{"formula": "BiITe on WSeS", "xc": "r2SCAN+rVV10", "interlayer binding energy [meV Å⁻²]": 14.08, "interlayer distance [angstrom]": 3.504, "dipole-induced potential step at the interface [eV]": -0.042}
{"formula": "bilayer with GaS on top of GaTe", "xc": "r2SCAN+rVV10", "interlayer binding energy [meV Å⁻²]": 11.88, "interlayer distance [angstrom]": 3.719, "dipole-induced potential step at the interface [eV]": -0.028}
{"formula": "bilayer with MgPSe3 on top of WSi2N4", "xc": "r2SCAN+rVV10", "interlayer binding energy [meV Å⁻²]": 15.43, "interlayer distance [angstrom]": 3.422, "dipole-induced potential step at the interface [eV]": 0.092}
{"formula": "TeO2 on ZrNI", "xc": "r2SCAN+rVV10", "interlayer binding energy [meV Å⁻²]": 14.98, "interlayer distance [angstrom]": 3.305, "dipole-induced potential step at the interface [eV]": -0.001}